We ran PBE on SnWO5 [Pmc21, No. 26] (+1.6% (100) biaxial strain) (remark: doubtful) and found that its direction-averaged hole mass mh (harmonic mean) is 4.000 m_0.